InGaZnO4 quenched into the amorphous state at 270 K ps⁻¹, O atom (of a hydroxyl; neighbours Zn at 2.09 Å (which has 4 O), In at 2.18 Å (5 O), In at 2.23 Å (5 O); H at 1.027 Å; 1.03 Å from the defect) at interstitial H (charge +1; as a hydroxyl; nearest metals In at 2.4 Å, In at 2.6 Å, Zn at 2.8 Å, Zn at 2.8 Å and Ga at 2.8 Å), broadened by 1 eV, energy scale aligned to the experimental peak of ZnO / LAK with a full core hole on r2SCAN geometries (remark: not checked against measurements; a learned potential made the glass) / O K-edge XAS peak cross-section (1st of 4 peaks) 0.68 Mb / X-ray absorption cross-section σ at the 2nd of 4 O K-edge peaks 0.69 Mb / O K-edge absorption cross section at the 3rd of 4 peaks 1.02 Mb / O K-edge XAS peak cross-section (peak 4 of 4) 0.42 Mb
amorphous indium gallium zinc oxide with an atomic ratio of In:Ga:Zn = 1:3:6, O atom (neighbours Ga at 1.85 Å (which has 4 O), Zn at 1.93 Å (4 O), Zn at 1.99 Å (4 O), Zn at 2.13 Å (4 O)), defect-free, melt-quenched sample 4, broadened by 1 eV, energy scale aligned to the experimental peak of ZnO / LAK with a full core hole on r2SCAN geometries (remark: not checked against measurements; a learned potential made the glass) / O K-edge XAS peak cross-section (1st of 2 peaks) 1.39 Mb / X-ray absorption cross-section σ at the 2nd of 2 O K-edge peaks 1.02 Mb